DFT results

We ran HSE06 hybrid DFT on the Al-H pair (Al_Ti–H_i) in tetragonal SrTiO3 [#140] (charge +1, spin 1/2, about C1 symmetry, nucleus: Sr with 1 H at 2.44 Å and 11 O at 2.54 to 2.87 Å, 2.85 Å from the atom with the most spin) (remark: some of the distortion may be the host's own; the isotropic part lacks core polarization) and found that its isotropic hyperfine interaction constant A_iso for ⁸⁷Sr is 4.97 MHz and its axial hyperfine constant b(⁸⁷Sr) (with A∥ = a + 2b) is 0.38 MHz.